DFT results

* LiNi4O8 (C2/m): r2SCAN+U theoretical direct band gap 0.79 eV